NaLiMnS2 (Cm) by r2SCAN+rVV10 → net magnetization 0.00 Bohr magnetons per atom
CrCu3 (I4/mmm) by PBEsol (remark: not the ground state) → net magnetization 0.95 Bohr magnetons per atom